Computed values

Calculations on Sc on Si's site next to interstitial C in 4H-SiC (P63mc) (4H polytype, charge -1, Cs symmetry, local vibrational mode: the 3rd highest of 3, mostly of atoms other than the defect's C, in a phonon gap) with HSE06 at r2SCAN's lattice (remark: its lab check passed, but had no case like this) yield a harmonic vibrational wavenumber of 673 cm-1.
Calculations on N on O's site in amorphous In-Ga-Zn oxide (In:Ga:Zn = 3:2:1) (at an O site originally bonded to Ga at 1.86 Å, Ga at 1.95 Å, In at 2.15 Å) with DD-PBE0 (remark: a learned potential made the glass; not checked against measurements, and a related check on crystals missed; a single hole may be bound too weakly; one site in one model) yield an effective correlation energy U_eff of 0.24 eV.